Computed values

According to rev-vdW-DF2, the band of the torsion of SH bonded to Mo (mixed with the Mo-S stretch of SH bonded to Mo; one mode per cell) at the reacting site after the step O-MoOCl3* + H2S → O-MoOCl2(SH)* + HCl (earlier: MoOCl4 binds at O-H and loses Cl as HCl) on (101) surface of α-cristobalite SiO2 with 4.9 Q³ silanols/nm² (simulation cell of 1.6 nm²) (remark: such values missed their lab check in r2SCAN+rVV10; the product may have lower forms; less sure, as it couples to atoms that were held) has a harmonic vibrational wavenumber ν̃ of 409 cm-1.